Calculated properties

## CuU2Sb4 [P-4m2, No. 115]
r²SCAN results
E_form: -0.53 eV per atom

## Ga4Ni2Ca3 [C2/m, No. 12]
r²SCAN results
interband part of Im ε(ω) at a photon energy of 0.5 eV: 62
interband part of Im ε(ω) at a photon energy of 0.75 eV: 49
interband part of Im ε(ω) at a photon energy of 1 eV: 32
interband part of Im ε(ω) at a photon energy of 1.25 eV: 26
interband part of Im ε(ω) at a photon energy of 1.5 eV: 23
interband part of Im ε(ω) at a photon energy of 2 eV: 18

## Ag4Hf [I4/m, No. 87]
r²SCAN results
stiffness coefficient c11: 156 GPa
stiffness coefficient c12: 88.2 GPa
stiffness coefficient c13: 116 GPa
stiffness coefficient c33: 144 GPa
stiffness coefficient c44: 75.5 GPa
stiffness coefficient c66: 52.5 GPa

## WNi2Rh3 [Cmmm]
r²SCAN results
average Bader charge of W: 1.09 e
average Bader charge of Ni: 0.05 e
average Bader charge of Rh: -0.40 e

## Mg3FeCr8O16 [P1]
r2SCAN+U results
stiffness coefficient c45: -0.7 GPa
stiffness coefficient c46: -1.1 GPa
stiffness coefficient c56: 23.0 GPa

## ZnHgF5 [C2/c, No. 15]
r²SCAN results
occupation n_5d per Hg atom: 9.6
occupied Hg 5d band center relative to the Fermi level: -4.44 eV
occupation n_3d per Zn atom: 9.8
occupied Zn 3d band center relative to the Fermi level: -3.90 eV
occupation n_2p per F atom: 5.7
occupied F 2p band center relative to the Fermi level: -2.55 eV

## SrMg2Ag4Zn [R-3m]
r²SCAN results
atomic volume: 21.4 Å^3/atom

## AlAgSiO4 [I-4, No. 82]
r2SCAN shifted to the HSE06 gap results
direct-transition absorption onset at α = 1 × 10⁴ cm⁻¹: 4.89 eV
calculated absorption onset relative to the band gap: 0.83 eV
direct-transition absorption onset at α = 10 × 10⁴ cm⁻¹: 7.09 eV
optical absorption coefficient for vertical transitions at a wavelength of 589 nm: 0.00 per μm
maximum theoretical PV efficiency for a 0.5-micrometer-thick absorber (direct absorption only): 0.0 %